Calculated properties

Co$_3$Ni$_2$Si$_{10}$ [#12] was studied in AM05, where its electronic DOS in a window of about ±0.4 eV centered on the Fermi energy equals 0.228 states/eV per atom.

ordered W$_{0.5}$Mo$_{0.5}$ [#47] was studied in GGA-PBE, where its electronic DOS in a window of about ±0.4 eV centered on the Fermi energy equals 0.539 states/eV per atom.

Within r²SCAN, the α-silver gallate(11-20) surface [#166] (9.0 Å thick film) is found to have an average nearest-neighbor distance of 1.961 Å, a film thickness measured between the outermost atomic centers of 7.586 Å and a minimum nearest-neighbour distance of 1.837 Å.

ordered PtGe$_{0.5}$Si$_{0.5}$ [#26] was studied in GGA-PBEsol, where its lattice constant a equals 3.665 Å, its b equals 6.011 Å and its unit-cell parameter c equals 5.650 Å.